{"compound": "rhombohedral FrRhF₆", "space_group": "R3̄", "method": "DFT-HSE06", "theoretical bandgap [eV]": 1.98}
{"compound": "orthorhombic SrPbSn₂O₆", "space_group": "Imm2", "method": "DFT-r2SCAN", "theoretical bandgap [eV]": 2.04}
{"compound": "In4GaAs4Sb", "space_group": "R3m", "system": "on the lattice of In4GaP4Sb", "method": "DFT-HSE06", "theoretical bandgap [eV]": 0.00}
{"compound": "tetragonal AgBO₂", "space_group": "I4̄2d", "method": "DFT-HSE06", "theoretical bandgap [eV]": 2.89}
{"compound": "tetragonal Sn₃GeO₈", "space_group": "P4̄m2", "system": "at 5 GPa", "method": "DFT-HSE06", "theoretical bandgap [eV]": 3.09}
{"compound": "tetragonal CaZnTa₂N₂O₄", "space_group": "I4̄2m", "method": "DSH", "theoretical bandgap [eV]": 2.51}
{"compound": "rhombohedral InGaPAs", "space_group": "R3m", "method": "DFT-HSE06", "theoretical bandgap [eV]": 0.79}
{"compound": "cubic BeCd₃Te₄", "space_group": "P4̄3m", "method": "LDA (VWN)", "theoretical bandgap [eV]": 0.99}
{"compound": "rhombohedral Ca₂Pt₃Si", "space_group": "R3̄m", "method": "DFT-HSE06", "theoretical bandgap [eV]": 0.00}
{"compound": "monoclinic BaBi₂O₄", "space_group": "C2/m", "method": "optB86b-vdW", "theoretical bandgap [eV]": 1.53}
{"compound": "orthorhombic GeS₂", "space_group": "Pna2₁", "system": "cell parameters taken from SiS₂", "method": "DFT-PBEsol", "theoretical bandgap [eV]": 2.05, "expt.": "unstrained GeS2 (phase not stated): band gap = 3.4 eV"}
{"compound": "KLaCs2I6", "space_group": "R3", "system": "on the lattice of KLaTl2I6", "method": "DFT-HSE06", "theoretical bandgap [eV]": 4.63}